DFT results

Compound & Symmetry & Method & Result \\
\hline
Au$_3$Ag$_2$Sb & Cmmm & DFT-r2SCAN & interband part of Im ε(ω) at a photon energy of 0.5 eV 66; interband part of Im ε(ω) at a photon energy of 0.75 eV 48; interband part of Im ε(ω) at a photon energy of 1 eV 46; interband part of Im ε(ω) at a photon energy of 1.25 eV 34; interband part of Im ε(ω) at a photon energy of 1.5 eV 25; interband part of Im ε(ω) at a photon energy of 2 eV 17 \\
Mn$_{16}$CaO$_{32}$ & Pm & r²SCAN+U & calculated VBM–CBM gap 0.25 eV \\